Simulation summary

DFT-PBEsol run on Ca8PN4 (001) surface (No. 216), 10.5 Å thick film finished: near-Fermi-level density of states (DOS, window half-width ≈ 0.2 eV) = 0.198 states/eV per atom
vdW-DF-cx run on Ti6O (Cmmm), (010) surface, 8.1 Å film finished: near-Fermi-level density of states (DOS, window half-width ≈ 0.2 eV) = 1.397 states/eV per atom
DFT-PBEsol run on La2PtGa intermetallic (No. 11), (100) facet, 11.4 Å thick film finished: near-Fermi-level density of states (DOS, window half-width ≈ 0.2 eV) = 1.061 states/eV per atom
DFT-r2SCAN run on AuAg3In8 intermetallic (No. 221), (111) facet, 7.6 Å thick film (remark: doubtful) finished: near-Fermi-level density of states (DOS, window half-width ≈ 0.2 eV) = 0.265 states/eV per atom